DFT results

(11-22) Si3 Y4 Zr1 surface (P-31m) / r²SCAN / surface formation energy: 1.30 J m-2
Ca1 O7 Sb3 (P21/c), spin-unpolarized / r²SCAN / volume per atom: 14.8 Å³ per atom
Cd3 Cl3 P1 (Pm) / r²SCAN / bulk modulus B: 14 GPa
(101) Be1 Mg1 Se2 surface (I-42d) / r²SCAN / surface formation energy: 0.65 J m-2
Sc3Rh4Hg (R-3m), (11-20) surface / r²SCAN / surface formation energy: 1.66 J m-2
Ag1 Hg2 In1 Se4 (I-42m), temperature: 300 / HSE / fraction of the scattering of heat-carrying phonons arising from four-phonon (4ph) processes in an HSE06 Boltzmann transport calculation at 300 K: 40.3 % / mean free path above which phonons carry half of the heat at 300 K (Boltzmann transport, HSE06): 35.3 nm
Sn2 Te5 (C2/m), temperature: 300 / Boltzmann equation in r2SCAN (remark: without scattering by electrons) / κl,avg (300 K, phonon BTE, r2SCAN): 0.82 W/(m K) / minimum over directions of the r2SCAN lattice thermal conductivity (LTC) at 300 K: 0.55 W/(m K) / lattice thermal conductivity anisotropy κ_max/κ_min at 300 K (r2SCAN): 2.04
ordered CuAlTe0.5S1.5 (C2), temperature: 600, carriers: holes, doping: 19 / r²SCAN / P-wave modulus M as provided to AMSET: 123 GPa
ordered Mg0.4Cd0.6Te0.2S0.8 (I-4m2) / AMSET without the carriers' screening of phonons (r2SCAN's bands fitted to HSE06's, with spin-orbit coupling) / relative contribution of polar optical phonons to electron scattering in the pure crystal at 900 K: 97 % / ratio of the maximum n-type power factor along the best axis to the worst-axis power factor at the same carrier concentration (AMSET, 900 K): 1.0 / (S²σ)_max along the best-performing axis (n-type, T = 900 K, AMSET): 4.0 μW/(cm K²) / electron conductivity σn at 900 K (10¹⁹ electrons/cm³, AMSET): 54 S/cm / AMSET carrier mobility at an n-type doping level of 10¹⁹ cm⁻³ and T = 900 K: 34 cm2/V·s
Ag2ZnGeTe4 (I-4) / r²SCAN / magnetization M: 0.00 Bohr magnetons per atom
(01-15) ordered MgTe0.5Se0.5 surface (R3m) / r2SCAN+rVV10 (remark: may be polar) / surface formation energy: 0.67 J m-2
KCuSc2Se4 (Cmcm) / HSE06, with r2SCAN's spin-orbit correction / calculated photodiode Eg: 1.47 eV
zinc monoarsenide (Pbca), temperature: 600, carriers: electrons, doping: 19 / r²SCAN / ratio of the maximum n-type power factor along the best axis to the worst-axis power factor at the same carrier concentration (AMSET, 600 K): 1.4 / peak dimensionless figure of merit for electron carriers at 600 K with an assumed phonon thermal conductivity κph: 1.53 / conduction-band deformation potential: 2.6 eV / ε∞ (AMSET input): 16.4
Fe4 Ni5 (I4/mmm) / r²SCAN / magnetization M: 1.73 Bohr magnetons per atom
CaHgO2 (R-3m) / DD-RSH-CAM with spin-orbit coupling / calculated Eg: 5.09 eV
(013) Hf5 Sc1 Si4 surface (Amm2) / r²SCAN / surface formation energy: 2.25 J m-2
kesterite copper zinc tin sulfide / HSE / calculated Eg^dir: 1.43 eV / ρ: 4.51 g cm⁻³ / formation energy with respect to competing phases: -19 meV/atom; vs lab value: density 4.49 g/cm³ (tetragonal, directly measured density)
palladium dioxide (P42/mnm) / r²SCAN / ΔEf: -0.40 eV atom⁻¹
Cu5V2O10 (P21/c) / Boltzmann equation in r2SCAN+U / coherence fraction κC/κL at 300 K (r2SCAN+U, BTE): 48.65 % / mean fractional linewidth ⟨Γ/ω⟩ at T = 300 K from the r2SCAN+U phonon Boltzmann equation: 3.80 %
Sn2 Te3 (R-3), temperature: 300 / Boltzmann equation in r2SCAN+rVV10 / mode-averaged phonon linewidth normalized by frequency at 300 K in r2SCAN with van der Waals corrections: 11.6 %
iron dititanate (Cmcm) / HSE06, on the structure from r2SCAN+U, of the electrons alone, at long wavelengths / n_HSE06: 2.250 / Δn (HSE06): 0.100
In3 Pd2 (P-3m1) / isotropic Eliashberg theory in r2SCAN / isotropic Eliashberg Tc (r2SCAN, SOC-corrected where applicable): 0.0 K
Mo1 O6 Sc3 (R-3) / r2SCAN+U / largest atomic magnetic moment: 1.74 μ_B / saturation magnetisation μ_0M_s: 0.00 T / energy change from FM to the most stable non-FM ordering: -2 meV per magnetic atom
(100) Bi2 Mg1 O6 Sn1 surface (P21/c) / r2SCAN+rVV10 / surface formation energy: 1.13 J m-2
Li1 Pt1 (P-6m2) / the bands' velocities (r2SCAN, with PBEsol's spin-orbit correction) / unscreened plasma frequency ωp from the r²SCAN functional: 6.41 eV
Cd1 Na2 O8 Sn3 (R-3m) / Boltzmann equation in the hybrid HSE06 / off-diagonal share of the lattice thermal conductivity at 300 K in an HSE06 BTE calculation: 2.69 % / maximum-to-minimum directional phonon thermal conductivity ratio at 300 K from HSE06: 1.21 / phonon thermal conductivity κph at 300 K in the direction of poorest heat conduction, calculated with HSE06: 9.96 W/(m K) / mean relative phonon linewidth at 300 K (HSE06): 1.7 % / average κL at 300 K (HSE06, BTE): 11.36 W/(m K)
erbium manganite (Pnma) / r2SCAN+U / ΔEf: -3.08 eV atom⁻¹
Ag2 As1 O4 Rb1 (I-42m) / r²SCAN / ρ: 5.74 g cm⁻³ / formation energy with respect to competing phases: -13 meV/atom / energy of cohesion: 3.73 eV atom⁻¹
sudburyite (palladium antimonide) (P63/mmc), (10-10) facet / GGA-PBEsol / surface formation energy: 0.84 J m-2
(001) Au2 Ba1 Ge1 Se4 surface (I222) / r2SCAN+rVV10 / surface formation energy: 0.30 J m-2
Ba2 Sr1 Te7 Th1 (Imm2) / r2SCAN+rVV10 / G-modulus: 16 GPa / Young's modulus: 41 GPa
Bi1 In1 O8 Ta2 (P-1) / r2SCAN+rVV10 with the gap of HSE06, with independent particles / film extinction coefficient at 633 nm: 0.00 / index of refraction of the film at 633 nm: 2.29